cubic Laves phase LaPt₂, r2SCAN structure by DFT-PBEsol → ρλ at constant λ 25.9 ×10⁻¹⁶ Ω m²
β-Si₃N₄(0001) (NH₂: 6.0 nm⁻², NH: 6.0 nm⁻²), etch step (*N)2(*NH)GeF + HF(g) → (*N)2GeF2···*NH2 (HF adding across the Ge-N back bond (to *NH); Ge in place of the reacting Si atom), 1.50 nm² cell by rev-vdW-DF2//r2SCAN+rVV10 (remark: not checked against measurements) → adsorption energy ΔE_ads of the unreacted species (more negative = more strongly bound) -0.72 eV, ΔE (separated reactants → product) -0.10 eV
isolated Cl⁰–Sr⁰ atom pair, lowest electronic state found, head-on collision, by centre-of-mass energy by scalar-relativistic PBE0 (remark: not checked against measurements) → classical turning point at 1000 eV 0.536 angstrom, classical turning point at 3000 eV 0.3618 angstrom
aluminum replacing hafnium paired with a vacancy of oxygen at the 180-degree domain wall on (100) in polar orthorhombic (Pca21) HfO₂, with the tetragonal pattern reversed and the polar layers in register, charge +1, defect at (0, 0, 0) and (0.25, -0.25, 0.25) of the non-polar parent's cell, 3-fold O site, one defect per 51 Å² of wall by PBEsol on r2SCAN+rVV10 geometries (remark: not checked against measurements; the defect changes its form as the wall passes; uncorrected for its images' field, which can attract the wall) → magnitude of ΔE between the domains on either side of the wall 0.018 eV
ZrAu₃ (Pmmn, orthorhombic), with the a axis shorter than b by RPBE (remark: not checked against measurements) → SF, summed over both spins 21.5 Å⁻², Fermi velocity averaged over the Fermi surface 5.06 ×10⁵ m/s, N(EF) 0.543 states/(eV atom)
chlorinated monoclinic HfO2(-111), with 9.2 Cl per nm², reaction Hf(acac)3* + Cl* + Hacac(g) → Hf(acac)4* + HCl(g) at a top Hf atom (originally bonded to 4 O and 3 Cl), 1.31 nm² cell by rev-vdW-DF2//r2SCAN+rVV10 (remark: not checked against measurements; a state may be metastable; crowded by its periodic images; includes the strain of a crowded layer; may include a rearrangement of the surface) → reaction energy for uptake of the ligand 0.21 eV
Si at the Σ13 (320)[001] symmetric tilt grain boundary in fcc Cu, substituting for Cu, 1.45 solute atoms per nm² by LAK + Landauer transport (remark: the same calculation in r2SCAN missed its lab check on pure metals' clean boundaries; may not be converged) → impurity-induced excess boundary resistance (resistance × area) 0.079 fΩ m², specific resistance 0.199 fΩ m², average probability of electron reflection 18.8 %, conductance per area from the Landauer formula 0.9447 ×10¹⁵ S/m²
Al(C2H5)2Cp adsorbed on Al/Ir-terminated IrAl(110) by RPBE//rev-vdW-DF2 (remark: the same calculation in rev-vdW-DF2 missed its lab check) → formation energy (against Al(C2H5)2Cp(g)) -1.17 eV, formation energy w.r.t. Al(s) + CH₄(g) + H₂(g) 8.58 eV
initially bare amorphous Al2O3, after replacing 5.4 O per nm² by 2 Cl each, removal of one surface atom as AlCl3(g), 1.11 nm² cell by HSE06//r2SCAN+rVV10 (remark: not checked against measurements; a rebuilt layer, which a real surface needn't reach; an upper bound; one patch of a glass that a learned potential made) → ΔE_rem (minimum over sites found, any ligands supplied by the surface) 0.64 eV
[Cr(OH)(H₂O)₅]²⁺ dissolved in water, octahedral, quartet by B3LYP-D4/C-PCM with 12 explicit outer waters → average Cr–O distance to the hydroxo ligands 1.924 angstrom, Cr–water bond distance (avg.) 2.020 angstrom, average number of H-bonds donated to outer-shell waters 11, average number of hydrogen bonds accepted from outer-sphere water molecules 3.3
gaseous Mo(CO)(PMe3), name: carbonyl(trimethylphosphine)molybdenum by ωB97M-V//ωB97X-D3(BJ) (remark: a ground state's spin is unsure; spin-contaminated) → change in anion energy upon geometry optimization from the neutral structure -0.03 eV
TiSi₂ (Cmcm, orthorhombic), randomly placed Ti atoms on Si sites, 12.1 per 100 lattice sites, or 18% of the Si sites by DFT-PBEsol (remark: a cell changed shape, which a film might not allow) → RMS atomic displacement from lattice sites 0.25 angstrom, largest principal strain against the perfect crystal at equal volume (in any cell, uncertain by up to 2 points) 4.4 %
hydrogenated a-SiCN containing 21 atom % H (Si₄₆N₃₂C₂₆H₂₈ supercell), reaction Si-C + NH3 → Si-NH2 + H-C of one molecule with one Si-C bond, at one 1.91 Å bond picked as typical, with the attacked Si bonded to 2 N and 2 C, and the leaving C to 4 Si at angles of 98°, 118° and 137° to the bond by PBE0-D3(BJ) on r2SCAN+rVV10 geometries (remark: the glass is a bond-switching model; this glass's gap and easiest reactions may be those of defects) → computed E_LUMO − E_HOMO at Γ for the starting cell without the molecule 3.19 eV, computed zone-centre energy gap of the cell before the neighbouring molecule reacts 3.20 eV, computed Γ-point band gap of the cell at the transition state 3.05 eV, computed zone-center band gap of the reacted supercell 3.38 eV
diffusion of the Si vacancy along the coincidence interface of Si-terminated CoSi2(111) with Si-terminated 3C-SiC(111), matched at 9:13 surface cells, rotated by 13.9°, SiC strained by 1.5% and 1.5% by RPBE (remark: the same calculation in r2SCAN missed its lab check; an idealized interface) → Em along [-101] 1.39 eV, Em along [1-21] 1.39 eV, lowest activation energy for migration along the boundary minus that in the bulk -0.25 eV, migration barrier in the easiest direction minus the bulk's, plus the segregation energy -0.96 eV
gas-phase reaction CrCp(CO)2(NO) → Cr(CO)2(NO) + Cp by PBE0-D3(BJ) → shortest Cr-C distance to the leaving ligand in the reactant 2.174 angstrom, longest chromium-carbon distance to the departing ligand in the reactant 2.214 angstrom, total Wiberg-Mayer bond index to the leaving ligand 1.16, QTAIM charge of the leaving ligand in the reactant -0.31 e, De (frozen fragment geometries) 574 kJ/mol
reactant complex of the gas-phase reaction CH3C(O)OH + SiCl(OSiH3)3 → HCl + Si(OSiH3)3(OC(O)(CH3)), singlet; second reactant: a molecular model of a chloride; surface modeled: silica by PBE0-D3(BJ)//ωB97X-D3(BJ) (remark: not checked against measurements) → H − H(separated reactants) at 298 K -34.8 kJ/mol
amorphous Al2O3 on β-Ga2O3(-201), O atom (bonded to 3 Al at 1.76 to 2.08 Å; 4.8 Å from the defect's centre; 3.5 Å into the amorphous Al2O3 from the interface) at an O vacancy (charge 0; 5.4 Å into the amorphous Al2O3 from the interface) in a stack by r2SCAN ΔSCF on HSE06 geometries (remark: atoms' shifts narrowly missed their lab check; one small model of the interface; the glass has partly ordered) → O 1s chemical shift relative to the same atom in the absence of the defect -0.07 eV
native copper oxide modeled as Cu₂O(100) with 5.6 bridging OH nm⁻², reaction O-H* + Ru(PhEt)(Et-chd) → O-Ru(PhEt)(Et-chd·H)* (Ru(PhEt)(Et-chd) = (1-ethyl-1,4-cyclohexadiene)(ethylbenzene)ruthenium), 1.43 nm² cell, gas at 10 Pa by transition-state theory on optB88-vdW//r2SCAN+rVV10 (remark: r2SCAN+rVV10 missed its lab check on sticking probabilities; a lower path may exist; crowded by its periodic images; the product can fall back, so it assumes a further step that takes 1 s) → log10 of net reaction events per site per second at 150 °C, disregarding competing reactions -10.9, log10 of net reaction events per site per second at 250 °C, disregarding competing reactions -11.9, log10 of net reaction events per site per second at 350 °C, disregarding competing reactions -12.5, log10 of net reaction events per site per second at 450 °C, disregarding competing reactions -13.0
ReCl₄ + Cl channel of gas-phase ReCl₅ dissociation by PBE0-D3(BJ)//ωB97X-D3(BJ) (remark: not checked against measurements) → bond dissociation energy at 0 K 2.71 eV
gaseous ZnCl(iPr-amd)⁻, doublet, anion of: chloro(N,N'-diisopropylacetamidinato)zinc by ωB97X-D3(BJ) → ZPE 6.661 eV
Al(CH₃)₂Cl adsorbed on the Mo(321) surface by r2SCAN+rVV10//rev-vdW-DF2 (remark: the same calculation in rev-vdW-DF2 missed its lab check; some starts fell apart, so it may be short-lived) → chemisorption or physisorption energy (negative if bound) -3.13 eV, ΔEf [Al(s), CH₄(g), HCl(g), H₂(g) reference] -2.91 eV
an isolated pair of neutral Cr and Cs atoms, lowest electronic state found, spin-unrestricted by scalar-relativistic r2SCAN → mean-square total spin ⟨S²⟩ at a distance of 0.3 Å 0.76, mean-square total spin ⟨S²⟩ at a distance of 0.35 Å 0.76, mean-square total spin ⟨S²⟩ at a distance of 0.4 Å 4.76, mean-square total spin ⟨S²⟩ at a distance of 0.45 Å 0.76, mean-square total spin ⟨S²⟩ at a distance of 0.5 Å 0.76, mean-square total spin ⟨S²⟩ at a distance of 0.6 Å 0.75
gaseous Si(CF3)Cl2, name: dichloro(trifluoromethyl)silicon by ωB97M-V without VV10//ωB97X-D3(BJ) → molecular dipole moment 1.51 D
wurtzite AlN (P63mc), P on Al's site, in its lowest form at each charge by DD-r2SCAN (remark: not checked against measurements) → (2+/0) CTL above the VBM 4.61 eV, d(ET − EV)/dp, +2/0 level 25 meV/GPa, pressure coefficient of EC − ε(+2/0) 19 meV/GPa
NiSi (Pnma, orthorhombic), Mo at the Si position (MoSi) by DFT-PBEsol (remark: not checked against measurements) → formation energy relative to the most stable Mo site in the extreme Ni-rich limit, where a native defect has zero formation energy 0.10 eV, formation energy relative to the most stable Mo site in the extreme Si-rich limit, where a native defect has zero formation energy 4.23 eV, relative formation energy of Mo (most stable site = 0) at chemical potentials midway between the two limits 2.17 eV
free-standing 2H-MoS₂ monolayer with Y at the S site by rev-vdW-DF2 (remark: such values missed their lab check) → (1+/0) CTL above the VBM 0.33 eV, (1+/0) CTL below the CBM 1.40 eV, (+1/0) transition level referenced to vacuum -5.83 eV, (0/1−) CTL above the VBM 1.39 eV, (0/1−) CTL below the CBM 0.34 eV, (0/-1) transition level referenced to vacuum -4.77 eV
LuPtAl (Pnma, orthorhombic), r2SCAN structure, axes b < a < c by HSE06 + Boltzmann transport with a constant relaxation time (remark: the same calculation in r2SCAN missed its lab check on Hall coefficients for a constant mean free path; the mean Hall coefficient's sign depends on the scattering that is assumed) → ordinary Hall effect (OHE) coefficient in a weak a-axis magnetic field at 295 K (negative for electrons) 3.40 ×10⁻¹⁰ m³/C, normal Hall coefficient at 295 K (low field along b, negative for n-type conduction) 3.65 ×10⁻¹⁰ m³/C, normal Hall coefficient at 295 K in a weak magnetic field parallel to c (negative for n-type conduction) 3.82 ×10⁻¹⁰ m³/C, directional mean of the ordinary Hall coefficient for ωcτ ≪ 1 at 295 K (RH < 0 for electrons) 3.62 ×10⁻¹⁰ m³/C
SiOCH model surface of methylated a-SiO₂ (2.8 Si-CH₃/nm², 1.4 OH/nm²), reaction O-H* + Ru(acac)3 → O-Ru(acac)2* + Hacac (Ru(acac)3 = tris(acetylacetonato)ruthenium) at a full inhibitor layer of (dimethylamino)trimethylsilane (bound by SiMe3(NMe2) + H* → SiC3H9* + C2H7N; 0.7 per nm²), 1.45 nm² cell, gas at 10 Pa by transition-state theory on rev-vdW-DF2//r2SCAN+rVV10 (remark: not checked against measurements; an unconfirmed saddle; crowded by its periodic images; one patch of a glass that a learned potential made; the separated products may be too high; the slab may have a lower form; with estimated vibrations) → log10 of net reaction events per site per second at 150 °C, disregarding competing reactions -16.2, log10 of net reaction events per site per second at 250 °C, disregarding competing reactions -13.4, log10 of net reaction events per site per second at 350 °C, disregarding competing reactions -11.8
cyclo[CH(SiI3)CHCHCHCH] adsorbed on Si-terminated TaSi2(10-12) by detailed balance with unit sticking on optB88-vdW//rev-vdW-DF2 (remark: the same calculation in rev-vdW-DF2 missed its lab check on binding energies) → base-10 logarithm of the desorption rate constant in s⁻¹ at 200 °C 4.9, base-10 logarithm of the desorption rate constant in s⁻¹ at 300 °C 7.5, base-10 logarithm of the desorption rate constant in s⁻¹ at 400 °C 9.3
Cl⁻ production by DEA to gas-phase GaCl(OH)₂ with Ga(OH)₂ as the neutral fragment by B2GP-PLYP-D3(BJ)//ωB97X-D3(BJ) (remark: not checked against measurements) → Eth (thermochemical, 0 K) 0.74 eV
one Ga atom on free-standing monolayer 1H-WS2 with a vacancy of one W and three of its S neighbours (cut from the upper face) by RPBE on r2SCAN+rVV10 geometries (remark: not checked against measurements; a trap on the path costs more to leave; from below, a trap on the path costs more to leave; leaving the opening costs more) → penetration barrier from above, relative to the landing site 0.64 eV, penetration barrier from below, relative to the landing site 0.60 eV
the gas-phase ion-pair formation e⁻ + PtCl2(CO) → PtCl2⁻ + CO⁺ + e⁻ by r2SCAN-D4//ωB97X-D3(BJ) (remark: not checked against measurements) → Eth (thermochemical, 0 K) 12.37 eV